Calculated properties

RPBE run on cubic AgAl3 (Pm-3m), (111) surface, d_slab = 18.8 Å finished: electron work function = 3.83 eV
GGA-PBEsol run on hexagonal VSc2 (P-6m2), (11-20) surface, d_slab = 4.7 Å finished: electron work function = 3.62 eV